Simulation summary

- Cs₃At₂IBr₃Cl₃ in Cm, #8: DFT (r2SCAN) average electron effective mass 1.04 m_0
- LiZn₂InO₄ in I-42m, #121: DD-RSH-CAM calculated direct gap E_g,dir 4.125 eV
- Ga₅AsSb₄ in I-4m2, #119: DFT (r2SCAN) average electron effective mass 0.02 m_0
- HfCrSi₂C₄ in P3m1, #156: DFT (r2SCAN) (remark: doubtful: the gap is so narrow that the bands may be inverted) average electron effective mass 0.18 m_0